First-principles data

[DFT (PBE)] Lu3FeB7 [Cmcm, orthorhombic]: E_form = -0.69 eV atom⁻¹
[DFT (PBEsol)] SrCd2As2 [P-3m1, trigonal], biaxial ε_∥ = -2.4%, (0001) plane: strain energy E_s = 12.14 meV/atom, ⟨σ_∥⟩ (tension positive) = -3.194 GPa
[PBE+U] Ba2Ca2GdGe9 [R3m, rhombohedral]: E_form = -0.36 eV atom⁻¹
[DFT (PBE)] Bi3AlO6 [R3, rhombohedral], biaxial ε_∥ = +1.5%, (0001) plane: theoretical min. direct gap = 2.403 eV
[MACE-MPA-0 (machine-learned potential)] YInN2 [P4/mmm, tetragonal]: incompressibility = 148 GPa
[DFT (PBEsol)] ScBPAs [R3m] (remark: without LO-TO splitting): top zone-centre optical mode = 614 cm^-1
[DFT (PBEsol)] Sr3Pt2O7 [C2/m, monoclinic]: E_form = -1.75 eV atom⁻¹
[DFT (PBE)] ordered Sn0.5Si0.5O2 [Cmmm, orthorhombic], biaxial ε_∥ = +0.75%, (001) plane: distance from Sn to its farthest first-shell neighbor = 2.124 Å, lattice strain Δd/d_0 of the (001) planes = -0.482 %
[DFT (PBE)] Ni3Al4 [C2/m, monoclinic], -0.8% [100] uniaxial strain: density of states N(E) averaged over approximately E_F ± 0.2 eV = 0.490 states/eV per atom
[DFT (PBE)] InAlO3 [R3c], +4.5% biaxial strain in the (11-20) plane: theoretical VBM–CBM gap = 2.19 eV
[DFT (r2SCAN)] YTaAg2Cu8 [R3m, rhombohedral], biaxial ε_∥ = +2%, (0001) plane: density of states N(E) averaged over approximately E_F ± 0.4 eV = 0.423 states/eV per atom, strain energy E_s = 8.585 meV/atom, ⟨σ_∥⟩ (tension positive) = 4.841 GPa
[DFT (PBE)] MoReS4 [P-6m2, hexagonal], at 1 GPa: density of states N(E) averaged over approximately E_F ± 0.2 eV = 0.528 states/eV per atom, spin polarization around the Fermi energy = 25.23 %, largest on-site spin moment = 0.456 μB
[DFT (PBEsol)] NbWCo6 [P-6m2, hexagonal], biaxial ε_∥ = +1.2%, (0001) plane: a = 5.127 Å, unit-cell edge length c = 4.032 Å, density = 11.40 g/cm³, mean distance to the closest neighbouring atom = 2.467 Å, smallest first-neighbour distance of niobium = 2.549 Å, distance from Nb to its farthest first-shell neighbor = 2.564 Å
[LAK] Pb3HfZr2O9 [Cmmm, orthorhombic] (remark: doubtful): electron effective mass = 0.32 m_0
[HSE06@PBE] hawleyite (cadmium sulfide): theoretical min. direct gap = 2.020 eV; vs experiment: band gap = 2.4 eV (sphalerite)
[PET-OMAD-S (machine-learned potential)] ordered Hf0.5Zr0.5NbO4 [P2/m, monoclinic], +1.5% [010] uniaxial strain: volume per atom = 10.4 Å³/atom
[DFT (PBEsol)] CdZnAsI [R3m]: lowest q = 0 optical phonon frequency ν_opt (minus sign if imaginary) = 36.52 cm^-1
[PBE+D3(BJ)] SnBiBr [P3m1, trigonal], at 1 GPa: volume per atom = 28.2 Å³/atom
[PET-OMat-S (machine-learned potential)] FeCoO2 [P4/mmm], -0.75% biaxial strain in the (001) plane (remark: not the ground state): volume per atom = 10.2 Å³/atom
[rev-vdW-DF2] cinnabar (HgS) [P3221]: a = 4.186 Å, unit-cell edge length c = 9.546 Å, density = 7.999 g/cm³, mean distance to the closest neighbouring atom = 2.421 Å; vs experiment: a = 4.14, c = 9.49 Å (cinnabar), density = 8.1 g/cm³ (alpha, 298 K)
[rev-vdW-DF2] PbGeS2 [Pmc21], -1.5% uniaxial strain along [100]: a = 3.865 Å, b-axis lattice constant = 4.322 Å, unit-cell edge length c = 11.14 Å, density = 6.140 g/cm³, mean distance to the closest neighbouring atom = 2.505 Å, smallest first-neighbour distance of sulfur = 2.363 Å
[PET-OMAD-S+D3(BJ) (machine-learned potential)] ordered In1.5Ga0.5S3 [R3, rhombohedral]: incompressibility = 86 GPa
[MACE-MPA-0 (machine-learned potential)] W3Co3Ge2Si [P-6, hexagonal]: lowest q = 0 optical phonon frequency ν_opt (minus sign if imaginary) = 54.98 cm^-1
[PET-OMAD-S (machine-learned potential)] Cd3STe2 [Cm, monoclinic], biaxial ε_∥ = +1.2%, (001) plane: volume per atom = 31.2 Å³/atom
[PBE+D4] In2NP [P3m1, trigonal]: volume per atom = 20.6 Å³/atom
[MACE-MPA-0 (machine-learned potential)] IrO2 [P42/mnm], +0.5% biaxial strain in the (110) plane: lowest q = 0 optical phonon frequency ν_opt (minus sign if imaginary) = 137.9 cm^-1
[mBJ] PbSc2HfO6 [P4/mmm, tetragonal]: theoretical min. direct gap = 1.561 eV
[DFT (PBEsol)] LiAg2Ge [Fm-3m, cubic], in the unit cell of LiPd2Ge: density of states N(E) averaged over approximately E_F ± 0.2 eV = 0.214 states/eV per atom, Fermi velocity averaged over the Fermi surface = 11.86 10⁵ m/s, arithmetic mean of the Voigt and Reuss shear moduli = 47.50 GPa, Hill Young's modulus E_H = 130.3 GPa, elastic modulus C11 = 191.9 GPa, elastic modulus C12 = 158.3 GPa
[DFT (PBE)] Al3Ga3N4As2 [Amm2], at 10 GPa: volume per atom = 13.9 Å³/atom
[PET-MAD-S 1.6 (machine-learned potential)] Ge7C [P3m1], +0.8% biaxial strain in the (0001) plane: strain energy E_s = 1.385 meV/atom, ⟨σ_∥⟩ (tension positive) = 1.362 GPa
[DFT (PBEsol)] LaTaO4 [I-4m2], +1% uniaxial strain along [110]: strain energy E_s = 0.463 meV/atom, uniaxial stress (+ tensile, − compressive) = 0.982 GPa
[DFT (PBE)] PdNiGeSi [Pm, monoclinic]: density of states N(E) averaged over approximately E_F ± 0.2 eV = 0.304 states/eV per atom